Calculated properties

crystal; system; method; remark; ⁷¹Ga QCC (C_Q) [MHz]
amorphous InGaZnO4 of low density (4.75 g/cm³); "Ga atom (bonded to 4 O; 3.65 Å from the defect) at an O vacancy (charge 0; the missing O was bonded to 2 In, 1 Ga and 1 Zn; nearest metals Ga at 2.0 Å, Zn at 2.5 Å, In at 2.6 Å, In at 2.9 Å and Zn at 3.3 Å)"; HSE06 on r2SCAN geometries; "such values missed their lab check; a learned potential made the glass; the sign means little, as η is near 1"; 20.7